YAP (YAlO3)
functional: r2SCAN+D4
bulk modulus: 213 GPa
observed: bulk modulus = 192 GPa (GdFeO3-type perovskite, isothermal, from high-pressure compression)

cubic BaSnO3
functional: DFT (r2SCAN)
remark: of the electrons alone, at long wavelengths
refractive index: 2.09
birefringence: 0.000
observed: refractive index = 1.92 (cubic perovskite, single crystal, at 1800 nm)

Sr2SnS3F2 (Pnma, No. 62), structure relaxed at the r²SCAN level
functional: r2SCAN0
calculated least direct gap: 4.16 eV

MgTe2O5 (Pbcn, No. 60)
functional: revPBE+D3
remark: of the electrons alone, at long wavelengths
refractive index: 2.15
birefringence: 0.176